[DFT-r2SCAN] an N vacancy with added O near the interface of SiO2 on Si3N4, 0.7 Å into the amorphous Si3N4 from interface 1 (remark: one site in one model; shallow levels aren't counted): equilibrium charge state for EF = E_VBM of a-Si₃N₄ = 1 e, q(EF = E_CBM), a-Si₃N₄ = -1 e